Calculated properties

H₂O on a free-standing MoSe₂ monolayer, adsorbed as the whole molecule, 0.66 per square nanometre
functional: r2SCAN+rVV10
shortest nonbonded distance from adsorbate H to surface Se: 2.89 Å
largest change in O-H bond length on adsorption: 0.002 Å

H₂O on a free-standing WSe₂ monolayer, adsorbed as the whole molecule, 0.66 per square nanometre
functional: r2SCAN+rVV10
shortest nonbonded distance from adsorbate H to surface Se: 2.91 Å
largest change in O-H bond length on adsorption: 0.002 Å